Calculated properties

Q: What does HSE06 give for Hf on the Y site (HfY) in cubic yttrium sesquioxide (charge 0, spin 1/2, on the Y site with 6 O at a mean 2.28 Å, about C1 symmetry, nucleus: Y with 6 O at 2.24 to 2.38 Å, 3.82 Å from the atom with the most spin) (remark: hardly checked against measurements for such a metal; the orbital term is left out, and may be large; the isotropic part lacks core polarization)?
A: The ⁸⁹Y Fermi contact coupling a_iso is -31.0 MHz and the anisotropic ⁸⁹Y hyperfine parameter b (A∥ = a + 2b) is -3.29 MHz.